{"formula": "Cd12Be3As2Se13", "sg": "I-4, tetragonal", "case": "pair in the far arrangement", "xc": "DFT (LDA)", "total spin magnetic moment of the cell [μ_B]": 0.001, "largest local magnetic moment (spin contribution) [μ_B]": 0.000}
{"formula": "barium strontium niobium oxide Ba3SrNb2O9", "sg": "P-3m1, trigonal", "case": "scandium substituting for niobium (ScNb), 1 of 4 replaced", "xc": "WC", "total spin magnetic moment of the cell [μ_B]": 1.994, "largest local magnetic moment (spin contribution) [μ_B]": 0.377}
{"formula": "triiron tetraselenide", "sg": "R-3, rhombohedral", "case": "phosphorus substituting for selenium (PSe) (4-fold site), 1 of 16 replaced", "xc": "N12", "total spin magnetic moment of the cell [μ_B]": 15.23, "largest local magnetic moment (spin contribution) [μ_B]": 1.395}
{"formula": "lanthanum titanium oxide La4Ti3O12", "sg": "R-3, rhombohedral", "case": "bismuth substituting for titanium (BiTi) (site 2 of 2), 1 of 6 replaced", "xc": "DFT-PBEsol", "total spin magnetic moment of the cell [μ_B]": 1, "largest local magnetic moment (spin contribution) [μ_B]": 0.179}